First-principles data

At the RPBE//rev-vdW-DF2 level, a cyclopentadienyl (Cp) adlayer on Cu(111) (1.41 nm² surface supercell) (remark: not checked against measurements) shows a mean formation energy per adsorbate (0.7 per nm², against CH4(g) and H2(g)) of 6.93 eV, a mean formation energy per adsorbate (1.4 per nm², against CH4(g) and H2(g)) of 6.99 eV, a mean formation energy per adsorbate (2.1 per nm², against CH4(g) and H2(g)) of 7.03 eV, a mean formation energy per adsorbate (2.8 per nm², against CH4(g) and H2(g)) of 7.16 eV, a mean formation energy per adsorbate (3.5 per nm², against CH4(g) and H2(g)) of 7.53 eV and a mean formation energy per adsorbate (4.3 per nm², against CH4(g) and H2(g)) of 7.77 eV.

At the r2SCAN level, AlN (wurtzite), Sc content 16.7% of cation sites (fully relaxed, single Al₄₀Sc₈N₄₈ SQS) (remark: the same calculation in HSE06 missed its lab check) shows a calculated band gap (counting any defect levels) of 4.28 eV.

At the DD-RSH-CAM level, a Na atom occupying a Ge lattice site in zinc-blende Ge₀.₅Si₀.₅ shows a distance from the Na atom to its nearest neighbour, Si (charge -1) of 2.71 Å, a displacement of the Na atom from the lattice site (charge -1) of 1.23 Å, a distance from the Na atom to its nearest neighbour, Si (charge -2) of 2.69 Å and a displacement of the Na atom from the lattice site (charge -2) of 1.20 Å.

At the ωB97X-D3(BJ) level, gaseous TiF4(AsH3) (name: (arsine)tetrafluorotitanium) shows a zero-point energy of 0.929 eV.

According to ωB97M-V//ωB97X-D3(BJ), the gas-phase dissociative electron attachment e⁻ + nPrCOOH → CH3CH2CH2CO2 + H⁻ (parent molecule: butyric acid) (remark: not checked against measurements) has a thermochemical threshold energy at 0 K of 3.93 eV.

According to PBEsol + Boltzmann transport with a constant mean free path, Mo₃Te₃Tl (P6₃/m) (geometry optimized at the r²SCAN level) (remark: not checked against measurements; without dispersion, so weakly bound layers or chains may lie too far apart; its Fermi surface is small, so slight doping could change this greatly) has a transverse orbital magnetoresistance Δρ/ρ (averaged over three axes, with field times mean free path at 100 T nm) of 0.84 %, a transverse orbital magnetoresistance Δρ/ρ (averaged over three axes, with field times mean free path at 1000 T nm) of 58 %, a longitudinal orbital magnetoresistance Δρ/ρ (averaged over three axes, with field times mean free path at 100 T nm) of 0.52 % and a longitudinal orbital magnetoresistance Δρ/ρ (averaged over three axes, with field times mean free path at 1000 T nm) of 29 %.

At the HSE06 level, Mn on Si's site in 4H-SiC (P63mc) (4H polytype, charge +1, spin 1, on the hexagonal site of Si, about C3v symmetry, nucleus: Mn with 4 C at 1.91 to 1.92 Å, part of the defect and with the most spin) (remark: transition-metal guests' couplings missed their lab check; may be spin-contaminated; the orbital term is left out, and may be large) shows an isotropic ⁵⁵Mn hyperfine coupling a of -66.7 MHz and an axial ⁵⁵Mn hyperfine coupling b (A∥ = a + 2b) of 0.71 MHz.

According to r2SCAN, a Zn atom (bonded to 4 O; 3.51 Å from the defect) at an O vacancy holding two H (charge 0; as two H on metals; the missing O was bonded to 2 In and 1 Ga; nearest metals Ga at 1.8 Å, In at 2.3 Å, Zn at 2.8 Å, In at 2.9 Å and Zn at 3.5 Å) in amorphous InGaZnO4 (cooled at 270 K/ps) (remark: such values missed their lab check; a learned potential made the glass; includes a lasting rearrangement of the glass) has a quadrupole coupling C_Q of ⁶⁷Zn of 38.2 MHz and a field-gradient asymmetry η of 0.51.

According to HSE06, host-network oxygen near the interface of a-In₃GaZn₂O₈ covered by a-HfO₂ (3.4 Å into the amorphous HfO2 from interface 1, total charge +1, reaction: among the atoms of O-H, a step that breaks O-H and forms Zn-O and O-H) (remark: one path at one site in one model; not checked against measurements) has a reaction energy (final less initial state) of -0.01 eV.

At the B2GP-PLYP-D3(BJ)//ωB97X-D3(BJ) level, the gas-phase dissociative ionization e⁻ + GaH2Me → GaH2⁺ + CH3 + 2 e⁻ (remark: not checked against measurements) shows a thermochemical threshold energy at 0 K of 10.13 eV.

At the HSE06-D3//r2SCAN+rVV10 level, HCOOH on Si(100)-(2×1) where every dimer carries one NH₂ on one atom and one H on the other, the NH₂ always on the same side of the row (coverage 0.85 × 10¹⁴ cm⁻², molecular state) (remark: not checked against measurements; at best metastable, as a reacted form is lower in r2SCAN+rVV10) shows an adsorption energy (negative if bound) of -0.67 eV.

According to r2SCAN, interstitial hydrogen near the interface between amorphous SiO₂ and amorphous InGaZnO₄ in model 2 (on the a-SiO₂ side, 0.9 Å from interface 2, bonds: 1 O at charge +1, 1 Zn at charge -1, Fermi level at the valence band maximum of a-InGaZnO₄, chemical potential from H₂ molecules) (remark: one site in one model; its depth differs with its charge; not checked against measurements) has a formation energy (charge +1) of -2.05 eV.

At the PBE0-D3(BJ)//ωB97X-D3(BJ) level, the reactant complex of the gas-phase reaction HfCp2Cl2 + Si(OH)(CH3)(OSiH3)2 → Hf(OSi(CH3)(OSiH3)2)Cp2Cl + HCl (singlet; second reactant: a molecular model of a silanol beside a methyl; surface modeled: a low-k organosilicate) (remark: not checked against measurements) shows an enthalpy at 298 K relative to the separated reactants of -44.2 kJ/mol.

At the HSE06 level, interstitial He in zincite (OZn) (minimum-energy geometry along the jump path) (remark: not checked against measurements) shows a relaxation volume (charge 0) of 3.2 Å³.

According to ωB97M-V//ωB97X-D3(BJ), the reaction RhHCl₂(g) + e⁻ → RhHCl⁺(g, rearranged) + Cl⁻(g) + e⁻ (remark: not checked against measurements; unsure, as CCSD(T) disagrees; a ground state's spin is unsure) has a thermochemical threshold energy at 0 K of 7.12 eV.

According to HSEsol, a Fe atom occupying a Si lattice site in α-quartz O₂Si (P3₂21) (lowest formation energy configuration for each q) (remark: not checked against measurements) has a relaxation volume (charge 0) of 6.6 Å³.

According to ωB97M-V/C-PCM//B3LYP-D4, the aqueous oxidation of the Si-H bond of SiH-H on an edge of a ten-atom cage cut from silicon and capped with H, as on a (100) face (a cluster model of silicon) by HO2⁻ (stepwise oxidative pathway, 1 M etchant, 3 added explicit waters) (remark: this method missed its lab check; probably too high, as this functional overestimates saddles with a long O-O bond) has a Gibbs energy of the second transition state relative to the separated reactants (H-O forms, Si-H breaks, O-O breaks and H transfer, 25 °C) of 71.6 kJ/mol.

At the PBE0-D3(BJ)/SMD//B3LYP-D4 level, the aqueous cleavage of the Si-N bond of Si(NH2)3-N(CH3)2 (a cluster model of SiCN) by water (helped by H3PO4) (3 further explicit waters, etchant at 1 mol/L, associative path) (remark: this method missed its lab check) shows a Gibbs energy of the product complex relative to the separated reactants (25 °C) of -155.9 kJ/mol.

At the r2SCAN-D4//ωB97X-D3(BJ) level, the reaction CCl₂Br(g) → CCl₂(g) + Br(g) (remark: not checked against measurements) shows a bond dissociation energy at 0 K of 2.45 eV.

According to r2SCAN-D4//ωB97X-D3(BJ), the gas-phase dissociative ionization e⁻ + Ta(NtBu)(NH2) → Ta(NH2)⁺ + NtBu + 2 e⁻ (remark: not checked against measurements; a ground state's spin is unsure) has a thermochemical threshold energy at 0 K of 12.54 eV.

According to ωB97M-V/SMD//B3LYP-D4, the second intermediate in the aqueous cleavage of the Si-O bond of SiF3-OB(OH)3⁻ (a cluster model of borosilicate glass) by HF (3 further explicit waters, etchant at 1 mol/L, associative path; at this point: adduct) has a Si-O Wiberg bond order (bond to the leaving group) of 0.60, an intrinsic atomic orbital charge on the central Si of 2.07 e and an intrinsic atomic orbital charge on the leaving O of -0.77 e.

At the r2SCAN level, an O atom (bonded to 3 Ga; 3.15 Å from the defect) at interstitial H (charge +1; as a hydroxyl; nearest metals Ga at 2.3 Å, Ga at 2.6 Å, Ga at 2.6 Å, Ga at 2.7 Å and Ga at 2.9 Å) in indium gallium oxide (amorphous, 1 In per 5 Ga) (remark: not checked against measurements; a learned potential made the glass; without the cell's charged background, about 0.2 eV higher per unit of positive charge; with the core hole its sign may differ) shows an initial-state O 1s binding-energy shift (relative to its element's mean in the defect-free film) of 0.44 eV and an initial-state O 1s binding-energy shift (relative to the same atom without the defect) of 0.56 eV.

At the ωB97X-D3(BJ) level, the exit-channel complex of the gas-phase SiCl₃(CH₂CH₂CH₃) + Si(O)(OSiH₃)₃ → SiCl₃(CHCH₂CH₃) + Si(OH)(OSiH₃)₃ reaction (doublet; second reactant: a molecular model of a non-bridging oxygen, which is an Si-O radical; surface modeled: silica) shows an entropy at 298 K and 1 bar relative to the separated reactants of -198.7 J/(mol K), a total Hirshfeld charge on the first reactant's atoms of 0.25 e and a net spin population on the first reactant's atoms of 0.98.

At the HSE06 level, interstitial P in m-HfO₂ (chemical potentials referenced to the elemental phases) (remark: a lower state may be missing; not checked against measurements) shows a formation energy with Fermi level in mid gap of 2.55 eV, a most stable charge with Fermi level in mid gap of 3 e, a formation energy with Fermi level at valence band top (charge +3) of -5.97 eV, a formation energy with Fermi level at valence band top (charge +1) of 1.23 eV, a formation energy with Fermi level at valence band top (charge -1) of 9.58 eV and a formation energy with Fermi level at valence band top (charge -3) of 18.53 eV.